When a (110) slab of Ag₂CdZn₃Ga₂S₈ (P4̄, tetragonal) is calculated with r2SCAN+rVV10, the surface energy is 0.6 J/m².
We ran r2SCAN on the (411) surface of K3SrNb4O12 (Im-3m) and found that its surface energy is 1.1 J/m².